Calculated properties

* CdSnZnO3 (P21/m), (010) surface, 4.4 Å film: DFT-LDA theoretical Eg 1.3 eV
* Sc2ZrCoCu2Al3 (Amm2), (010) surface, 22.6 Å film: HISS theoretical Eg 0.0 eV
* orthorhombic Ag₃SeF₂ (Immm), (010) face, 10.3 Å film: HSE theoretical Eg 0.0 eV
* triclinic Ni₂Sr₂As₂N (P1̄): r2SCAN+rVV10 theoretical Eg 0.0 eV
* hexagonal KHBr₂ (P6₃/mmc), (112̄0) face, 10.2 Å film: HSE theoretical Eg 5.6 eV
* Sc2NbVO8 (Amm2): GAM theoretical Eg 3.1 eV
* In2S3 (Imm2), (100) surface, 11.8 Å film: HISS theoretical Eg 3.3 eV [observed: bulk In2S3 (β, I41/amd): band gap = 2.1 eV (indirect)]
* tetragonal Al₂PbGaPt₁₂ (I4/mmm): GGA-PBEsol theoretical Eg 0.0 eV
* orthorhombic GaIn₂Sc₂N₅ (Immm): HSE theoretical Eg 2.1 eV
* trigonal Al₃InP₂Sb₂ (P3m1), (112̄0) face, 8.3 Å film: HSE theoretical Eg 1.8 eV
* GaMg₃, (111) thin film, about 12 Å thick: HSE theoretical Eg 0.0 eV
* monoclinic Ni₃La₂Si₂ (C2/m): r²SCAN theoretical Eg 0.0 eV